Simulation summary

crystal	space group	functional	result
MgZnSc4Se8	F-43m	PET-MAD-S 1.6 (machine-learned potential)	shear modulus (Hill average) 27.59 GPa; Young's modulus (Hill average) 72.06 GPa; highest zone-centre vibration of the computed cell 300.3 cm⁻¹; energy of mixing from MgSc2Se4 and ZnSc2Se4 in the Fd-3m structure 2.568 meV/atom; Poisson's ratio (Hill average) 0.306; longitudinal speed of sound in a polycrystal 4.741 km/s
trigonal V₂HfBaO₈	#164	PBEsol	shear modulus (Hill average) 28.14 GPa; Young's modulus (Hill average) 74.50 GPa; elastic constant C11 131.3 GPa; elastic constant C12 67.15 GPa
orthorhombic AgLi₂NaI₄	#39	r2SCAN	shear modulus (Hill average) 3.88 GPa; Young's modulus (Hill average) 10.79 GPa; Poisson's ratio (Hill average) 0.391; longitudinal speed of sound in a polycrystal 2.405 km/s; transverse speed of sound in a polycrystal 1.017 km/s; elastic Debye temperature 103.6 K
trigonal Zn₂HgSe₂Te	#156	Stillinger-Weber (force field)	shear modulus (Hill average) 23.31 GPa; Young's modulus (Hill average) 62.10 GPa; elastic constant C11 103.9 GPa; elastic constant C12 49.75 GPa; elastic constant C13 40.05 GPa; elastic constant C33 89.89 GPa
monoclinic Sc₂I₃	#12	rVV10	shear modulus (Hill average) 11.14 GPa; Young's modulus (Hill average) 28.26 GPa; Poisson's ratio (Hill average) 0.269
tetragonal Bi₄Mg₂CaSrCs₄	#121	PET-MAD-S 1.6 (machine-learned potential)	shear modulus (Hill average) 10.17 GPa; Young's modulus (Hill average) 25.06 GPa; highest zone-centre vibration of the computed cell 212.7 cm⁻¹; energy of mixing from Cs2SrMgBi2 and Cs2CaMgBi2 in the P-4m2 structure 0.691 meV/atom; Poisson's ratio (Hill average) 0.233; longitudinal speed of sound in a polycrystal 2.436 km/s
ThPtIn	P-62m	PET-OMat-S (machine-learned potential)	shear modulus (Hill average) 48.94 GPa; Young's modulus (Hill average) 128.2 GPa; elastic constant C11 166.7 GPa; elastic constant C12 60.37 GPa; elastic constant C13 98.23 GPa; elastic constant C33 171.3 GPa
tetragonal ordered CdSe₀.₅Te₀.₅	#122	SevenNet-l3i5 (machine-learned potential)	shear modulus (Hill average) 12.45 GPa; Young's modulus (Hill average) 33.58 GPa; elastic constant C11 46.53 GPa; elastic constant C12 32.20 GPa; elastic constant C13 32.37 GPa; elastic constant C33 47.04 GPa
rhombohedral Ni₂PdPt	#166	SevenNet-0 (machine-learned potential)	shear modulus (Hill average) 61.57 GPa; Young's modulus (Hill average) 168.0 GPa; elastic constant C11 314.0 GPa; elastic constant C12 152.6 GPa; elastic constant C13 137.3 GPa; elastic constant C33 375.9 GPa
monoclinic VNbSb₄	#8	MACE-MPA-0 (machine-learned potential)	shear modulus (Hill average) 45.74 GPa; Young's modulus (Hill average) 117.8 GPa; Poisson's ratio (Hill average) 0.287; longitudinal speed of sound in a polycrystal 4.392 km/s; transverse speed of sound in a polycrystal 2.399 km/s; elastic Debye temperature 284.4 K
Tl4Ga4S6TeSe	Cm	PET-OMAD-S (machine-learned potential)	shear modulus (Hill average) 17.56 GPa; Young's modulus (Hill average) 44.29 GPa; highest zone-centre vibration of the computed cell 328.1 cm⁻¹; energy of mixing from Tl2Ga2S3Te and Tl2Ga2S3Se in the Pm structure 3.646 meV/atom; Poisson's ratio (Hill average) 0.261; longitudinal speed of sound in a polycrystal 2.880 km/s
triclinic SnCd₂Se₂S₂	#1	PET-OMAD-S (machine-learned potential)	shear modulus (Hill average) 15.17 GPa; Young's modulus (Hill average) 38.84 GPa; highest zone-centre vibration of the computed cell 323.5 cm⁻¹; energy of mixing from Cd2SnSe4 and Cd2SnS4 in the I-4 structure 0.880 meV/atom; Poisson's ratio (Hill average) 0.280; longitudinal speed of sound in a polycrystal 3.117 km/s